DFT results

Crystal  Space group  System  Method  Remark  Calculated minimum direct band gap [eV]
Sb4SSe3Te2  R3m  -3% biaxial strain in the (0001) plane  sX-LDA  -  0.571
BTe  Fmm2  +1.12% shear strain between [010] and [100]  GLLB-SC  -  2.998
tantalum niobium palladium sulfide TaNbPdS6  Cm  -  HSE06 hybrid DFT  doubtful  0.549
Ag3BiKRb2Sb  R3m  -  DD-RSH-CAM  -  1.962
C6H6N2OSe2  P21  on the lattice of C6H6N2OS2  MN12-SX  -  1.988
potassium calcium lead iodide K2CaPbI6  Fm-3m  -  DD-r2SCANH  -  4.880
Br6Rb3Sb  Fm-3m  at 6 GPa  r2SCAN meta-GGA  -  2.978
Br3Se  Cm  -  TASK  -  1.931